Computed values

Task: estimate the PBEsol ΔSCF on r2SCAN+rVV10 geometries result for a C atom (in C2H4; bonded to 2 H and C, and to Si of the surface) of reacted C2H4 (inserted into a surface Si-O bond) on dried amorphous SiO2 substrate with exposed, strained silicon sites and 1.4 × 10¹⁴ free OH groups per cm² (surface coverage 0.69 nm⁻²) (remark: its lab check passed, but had no case like this; one small patch, and a learned potential made the glass; the surface is metastable, as it has a lower form; other products may be lower).
Answer: core-level C 1s binding energy (from the vacuum level of the adsorbate-free surface, calibrated to one measured line) 290.47 eV